When Cs2PdCuF6 in Fm-3m, #225 is calculated with WC, the density of states within about 0.2 eV of the Fermi energy is 0.405 states/eV per atom.
We ran DFT (r2SCAN) on delta′-LiAl3 and found that its density of states within about 0.2 eV of the Fermi energy is 0.302 states/eV per atom and its ⟨vF⟩ is 12.24 10⁵ m/s.
When CoBi2FeO6 in C2/m, #12 (same cell size and shape as TiBi2FeO6) is calculated with DFT (PBEsol), the density of states within about 0.2 eV of the Fermi energy is 0.577 states/eV per atom and the degree of spin polarisation around EF is -65.96 %.
We ran AM05 on Ir2Si in P6_3/mmc, #194 (at a pressure of 20 GPa) and found that its density of states within about 0.2 eV of the Fermi energy is 0.442 states/eV per atom.